DFT results

Formula	Symmetry	Theory	Energy per atom referenced to the P-6m2-ordered phase with 38% unlike pairs [meV atom⁻¹]
K3Cl2Br	P3m1	MACE-MPA-0+D3(BJ) (machine-learned potential)	-0.515